Task: estimate the hybrid DFT (HSE06) result for Be₂MgS₃ (Cc).
Answer: net magnetization 0.0 Bohr magnetons per atom

Q: What does DFT (r2SCAN) give for Cd₂Se₈Si₃ (P4̄)?
A: The net magnetization is 0.0 Bohr magnetons per atom.

Task: estimate the hybrid DFT (HSE06) result for Be₂Nb₂O₇ (C2).
Answer: net magnetization 0.0 Bohr magnetons per atom

Task: estimate the r2SCAN+rVV10 result for AlAs (Pbam).
Answer: net magnetization 0.0 Bohr magnetons per atom

Task: estimate the DFT (r2SCAN) result for YReBeB3 (Pbam).
Answer: net magnetization 0.0 Bohr magnetons per atom

Task: estimate the DFT (r2SCAN) result for Ga₃Pt₂ (P3̄m1).
Answer: net magnetization 0.0 Bohr magnetons per atom

Q: What does DFT (r2SCAN) give for Sr2AuSi3 (Pmma)?
A: The net magnetization is 0.0 Bohr magnetons per atom.

Q: What does r2SCAN+U give for MnO₄Zn₃ (I4̄2m)?
A: The net magnetization is 0.0 Bohr magnetons per atom.

Task: estimate the DFT (PBEsol) result for Ca₃Cd (P4₂/n).
Answer: net magnetization 0.0 Bohr magnetons per atom

Task: estimate the r2SCAN+U result for CuNdO₃ (R3̄c) (remark: 4f moments left out).
Answer: net magnetization 0.0 Bohr magnetons per atom

Q: What does r2SCAN+U give for LiCr(SeO3)2 (P3)?
A: The net magnetization is 0.0 Bohr magnetons per atom.

Task: estimate the rev-vdW-DF2 result for CdZnIn4Sn2As8 (P-42m).
Answer: net magnetization 0.0 Bohr magnetons per atom

Q: What does HSEsol give for CaCl₄IK (Imma)?
A: The net magnetization is 0.0 Bohr magnetons per atom.

Task: estimate the DFT (r2SCAN) result for CuGa3As2Se2 (P-4m2).
Answer: net magnetization 0.0 Bohr magnetons per atom

Q: What does DFT (PBEsol) give for BaPdS (P213)?
A: The net magnetization is 0.0 Bohr magnetons per atom.

Task: estimate the DFT (r2SCAN) result for AlMo₂Nb (Ama2).
Answer: net magnetization 0.0 Bohr magnetons per atom

Q: What does r2SCAN+U give for FeLa₂MoO₆ (P2₁/c)?
A: The net magnetization is 0.2 Bohr magnetons per atom.

Q: What does r2SCAN+rVV10 give for KTe₂ (C2/c)?
A: The net magnetization is 0.0 Bohr magnetons per atom.

Q: What does rev-vdW-DF2 give for Mg3B4 (R-3m)?
A: The net magnetization is 0.0 Bohr magnetons per atom.

Task: estimate the r2SCANh result for CaMg₂P₂ (P3̄m1).
Answer: net magnetization 0.0 Bohr magnetons per atom

Task: estimate the DFT (PBEsol) result for Ba2PtIrO6 (P-3m1) (remark: the magnetic order is undecided).
Answer: net magnetization 0.0 Bohr magnetons per atom

Q: What does DFT (r2SCAN) give for Se₅Sn₂Y₅ (I4/mmm)?
A: The net magnetization is 0.0 Bohr magnetons per atom.

Q: What does r2SCAN+rVV10 give for BrGaHg₂Te₃ (P2₁)?
A: The net magnetization is 0.0 Bohr magnetons per atom.

Task: estimate the DFT (r2SCAN) result for LiSr2La3Al2Ta2O15 (R-3c).
Answer: net magnetization 0.0 Bohr magnetons per atom